HISS predicts that Ge on Si's site next to a vacancy of Si in 4H-SiC in P63mc (on the hexagonal site of Si and the hexagonal site of Si, net spin 3 μB at charge -1 and 2 μB at charge -2, in a metastable form at charge -2) (remark: the spin is unsure; the pair isn't bound at some charges; this method missed its lab check) has a transition level above valence band (-1/-2) of 2.86 eV and a transition level below conduction band (-1/-2) of 0.82 eV.
transition-state theory with Eckart tunneling on PW6B95-D3(BJ)//ωB97X-D3(BJ) predicts that the gas-phase silylation Rh(hfac)(CO)2 + SiH2Cl2 → Rh(SiHCl2)(CO)2 + Hhfac (Hhfac: hexafluoroacetylacetone (enol), hfac: hexafluoroacetylacetonate) (remark: not checked against measurements) has a log10 of the rate constant in cm³ molecule⁻¹ s⁻¹ (100 °C, high-pressure limit) of -28.6, a log10 of the rate constant in cm³ molecule⁻¹ s⁻¹ (200 °C, high-pressure limit) of -25.7, a log10 of the rate constant in cm³ molecule⁻¹ s⁻¹ (300 °C, high-pressure limit) of -23.7 and a log10 of the rate constant in cm³ molecule⁻¹ s⁻¹ (400 °C, high-pressure limit) of -22.4.
DD-r²SCAN gives a complex of N on the O site and Sc on the Hf site in ferroelectric orthorhombic HfO$_2$ (ground-state configuration in each charge state) (remark: not checked against measurements) a relaxation volume (charge +1, Fermi level at the valence band top) of 4.4 Å³ and a relaxation volume (charge +1, Fermi level at the conduction band bottom) of 6.2 Å³.
r²SCAN+rVV10 predicts that a vacuum-separated Hf$_{0.5}$Zr$_{0.5}$O$_2$ (100) slab containing 8 cation planes and constructed from the tetragonal structure (space group P42/nmc) (orientation given for a 3.6 Å × 3.6 Å × 5.2 Å cell, alternating hafnium and zirconium planes, 1×2 lateral cell, bare surfaces) (remark: not checked against measurements; it may have no barrier to the lower form; only metastable) has an effective coordination number in cation layer 7 (counted from the face with the higher vacuum level) of 6.5 and an effective coordination number in cation layer 8 (counted from the face with the higher vacuum level) of 5.6.